Simulation summary

DFT (PBE) gives ZrW2Mo (space group P2/m) (at 20 GPa) a longest Zr–neighbour distance in the first coordination sphere of 2.760 Å and a (V − V_0)/V_0 of -7.539 %.
DFT (PBEsol) gives orthorhombic Ca1 O6 Pb1 Zr2 (space group Amm2) (at 16 GPa) a longest Zr–neighbour distance in the first coordination sphere of 2.093 Å and a (V − V_0)/V_0 of -9.415 %.